Simulation summary

Within HSE06, Ti3VRh4 intermetallic [#139] is found to have a net magnetization of 0.30 μB/atom.
Ru4FeGa5 intermetallic [#123] was studied in PBEsol (remark: doubtful), where its spin polarisation of the electronic states near the Fermi level equals -17.38 %.
Within PBEsol, the rubidium potassium telluride RbKTe5 [#8] is found to have an average distance from the Te site to the atoms in its nearest-neighbour shell of 2.975 Å.
Within r2SCANh, ordered Hg0.25Zn0.75S0.5Te0.5 [#160] is found to have a theoretical minimum vertical band gap of 0.213 eV.